harmonic transition-state theory on optB88-vdW//rev-vdW-DF2 run on surface reaction MoCl4* + Al* ⟶ MoCl3* + AlCl* on the Mo(111) slab (remark: the same calculation in rev-vdW-DF2 missed its lab check on barriers; only an estimate, as no saddle converged) finished: log10 of the forward rate constant in s⁻¹ (200 °C, per site at unit coverages) = 6.9, log10 of the forward rate constant in s⁻¹ (300 °C, per site at unit coverages) = 8.1, log10 of the forward rate constant in s⁻¹ (400 °C, per site at unit coverages) = 8.9, log10 of the backward rate constant in s⁻¹ (300 °C, per site at unit coverages) = -6.7
harmonic transition-state theory on RPBE//rev-vdW-DF2 run on *CH2CHCHC → *CHCHCHC + *H over Ru(0001) finished: log10 of the forward rate constant in s⁻¹ (200 °C) = 9.5, log10 of the forward rate constant in s⁻¹ (300 °C) = 10.1, log10 of the forward rate constant in s⁻¹ (400 °C) = 10.5, log10 of the backward rate constant in s⁻¹ (300 °C, per site at unit coverages) = 6.4